crystal & symmetry & case & functional & calculated band gap [eV] \\
\hline
ordered Mg$_{0.5}$Zn$_{0.5}$S$_{0.875}$Se$_{0.125}$ & P3m1 & - & DFT (LDA) & 1.93 \\
ordered Sr$_{0.5}$Ca$_{0.5}$I$_{1.5}$Br$_{0.5}$ & C2/m & - & HSE06+D3 & 4.94 \\
SrLaBiS & R3m & - & DFT-HSE06 & 0.39 \\
Ti$_{3}$Mo & Cmmm & - & DFT (LDA) & 0.00 \\
Nb3SeTe8 & C2/m & +3.38% shear strain between [100] and [010] & rVV10 & 0.00 \\
InGaPAs & P3m1 & +1.6% biaxial strain in the (10-10) plane & r2SCANh & 0.73 \\
PtCo$_{4}$Pd & P2/m & keeping the MnCo$_{4}$Pd lattice & PBEsol+DMFT & 0.00 \\
HgPbCl$_{6}$ & R-3 & keeping the HgSnCl$_{6}$ lattice & DFT-r2SCAN & 1.00 \\